Calculated properties

| compound | space group | functional | calculated direct band gap [eV] |
|---|---|---|---|
| MoN₂Zn | P6̄m2 | HSE06 | 2.43 |